First-principles data

perovskite SrTiO3, (001) film clamped to the lattice of SrVO3, space group I4cm, pseudocubic axes a ≤ b, single domain at 0 K and fixed strain; LDA (remark: the same calculation in r2SCAN+rVV10 missed its lab check; seems to include a switch that may be irreversible; the cell is polar, so this may be a frozen ferroelectric's response; omits the quantum motion that keeps real SrTiO3 non-polar); permittivity between fields of ±1 MV/cm (normal to the film) 271; polarization induced by 1 MV/cm (normal to the film, in the stiffer sense) 5.94 μC/cm²; energy density stored at 1 MV/cm (normal to the film, in the stiffer sense) 2.70 J/cm³
SiH2OC(CH3)(CHC(CH3)(O))* → SiH2* + acac* on Mo(321), acac: acetylacetonate; rev-vdW-DF2 (remark: this method missed its lab check); activation barrier from the adsorbed reactant 0.61 eV